DFT results

NiCu<sub>4</sub>Zn<sub>5</sub> (P4/mmm), -1.6% biaxial strain parallel to (001) by PET-OMat-S (machine-learned potential) -> average volume per atom 12.7 A^3/atom
Hf2Mo2CN3 (P-6m2), -1.5% uniaxial strain along [11-20] by PET-MAD-S 1.6 (machine-learned potential) -> strain energy per atom 2.894 meV/atom, stress along the uniaxial loading direction (positive for tension) -5.621 GPa